First-principles data

1. Mn₁/h-BN monolayer (single adatom): r²SCAN+rVV10 (remark: this method missed its lab check on barriers; the search for paths was incomplete) hopping diffusion barrier in the easiest direction 0.002 eV
2. a single Mo adatom on Al(111) with W in a quarter of its top layer: PBEsol (remark: not checked against measurements; a lower route may have been missed; the adatom is partly embedded, or the surface buckles under it; the added element's arrangement is assumed) hopping diffusion barrier in the easiest direction 2.376 eV
3. single Zn atom adsorbed on clean GaAs(110): PBEsol (remark: the same calculation in r2SCAN+rVV10 missed its lab check on barriers) hopping diffusion barrier in the easiest direction 0.541 eV, hopping diffusion barrier in the second easiest direction 0.798 eV
4. adsorbed W monomer on Rh(111) stretched biaxially by 1.5%: RPBE (remark: not checked against measurements) hopping diffusion barrier in the easiest direction 0.436 eV
5. isolated Hf adatom on Cu(111): r²SCAN+rVV10 (remark: this method missed its lab check on barriers) hopping diffusion barrier in the easiest direction 0.034 eV